First-principles data

* zircon-type YbAsO₄, ε_[001] = +1.5%, uniaxial: HSE12 (remark: 4f levels left out) computed energy band gap 6.46 eV
* TeAsCl [P3m1]: rev-vdW-DF2 m_h* (harmonic average over directions) 0.732 m0, G_H 19.25 GPa, Young's modulus (Voigt–Reuss–Hill average) 48.04 GPa, elastic stiffness coefficient c11 78.71 GPa, elastic stiffness coefficient c12 19.34 GPa
* Mo₂WRu₄Co [C2/m, #12], under 10 GPa pressure: DFT (PBEsol) V/N 13.3 Å³/atom
* Nb₂Co₃Cu [R3̄m, #166], (101̄0) plane strained biaxially by -1%: WC near-Fermi-level density of states (DOS, window half-width ≈ 0.2 eV) 1.327 states/eV per atom
* AuGaS₂ [I4̄2d, #122]: DFT (PBEsol) (remark: doubtful) average nearest-neighbor distance ⟨d_NN⟩ 2.341 Å, c-axis lattice parameter 10.65 Å
* Sr2PtCu [P63/mmc], -1.5% biaxial strain in the (0001) plane: r2SCAN+SOC V/N 31.4 Å³/atom
* Co₃Al₄ [I4/mmm, #139]: AM05 net magnetic moment μ 0.38 μB per atom
* CrTa₄NbC₆ [P2/m, #10]: DFT (r2SCAN) formation energy from the elements -0.60 eV/atom
* Nb6FeBi2 [P-62m]: DFT (PBEsol) near-Fermi-level density of states (DOS, window half-width ≈ 0.2 eV) 0.781 states/eV per atom
* Ni₄Ru₃Al [Pmmm, #47], (001) plane strained biaxially by -1.5%: PET-OMAD-S (machine-learned potential) V/N 11.7 Å³/atom
* C₃₂H₂₂CuN₈O₄S₄ [P1, #1], under 4 GPa pressure: rVV10+SOC (remark: doubtful) maximum site-projected spin moment 0.017 Bohr magnetons
* CaPbCu4O6 [P21/m]: r2SCAN+rVV10 formation energy from the elements -1.19 eV/atom
* Co₃Pd₂Si₅ [P4/mmm, #123], fixed Co₃Ni₂Si₅ cell: DFT (r2SCAN) average nearest-neighbor distance ⟨d_NN⟩ 2.380 Å, average Pd-site bond length (8 nearest neighbors) 2.541 Å
* EuAgTeF [P4/nmm, #129]: mBEEF net magnetic moment μ 1.75 μB per atom
* Mg₂ZnBN₃ [I4/mmm, #139]: PET-OMAD-S (machine-learned potential) formation energy from the elements -0.65 eV/atom
* Ti₃Co₅Al₄ [Pmm2, #25]: DFT (PBEsol) first-shell Al bond distance (max.) 3.212 Å